Calculations on Sr3CaN2Cl2 (Cm, No. 8) with TASK yield a calculated excess of the least direct gap over the band gap in TASK of 0.00 eV. With r2SCAN meta-GGA, we obtain for BaPt5Ge2 (Pnma, No. 62) a volume of 19 Å³/atom.